amorphous In-Ga oxide (In:Ga = 1:1), In atom (neighbours O at 2.08, 2.16, 2.17, 2.17, 2.32 and 2.32 Å; nearest metal Ga at 3.02 Å; 3.78 Å from the defect) at interstitial H (charge +1; as a hydroxyl; nearest metals In at 2.4 Å, Ga at 2.4 Å, Ga at 2.5 Å, In at 2.6 Å and In at 3.8 Å) | r²SCAN ΔSCF (remark: not checked against measurements; a learned potential made the glass; without the cell's charged background, about 0.2 eV higher per unit of positive charge) | core-level In 3d binding-energy shift (relative to its element's mean in the defect-free film): 0.17 eV
amorphous indium-zinc oxide (2:1 In:Zn), In atom (neighbours O at 2.04, 2.05, 2.15, 2.31 and 2.34 Å; nearest metal In at 3.32 Å; 2.58 Å from the defect) at interstitial H (charge +1; as a hydroxyl; nearest metals In at 2.6 Å, In at 2.7 Å, In at 2.8 Å, In at 2.9 Å and In at 3.0 Å) | LAK ΔSCF on r²SCAN geometries (remark: not checked against measurements; a learned potential made the glass; without the cell's charged background, about 0.2 eV higher per unit of positive charge) | core-level In 3d binding-energy shift (relative to its element's mean in the defect-free film): 0.43 eV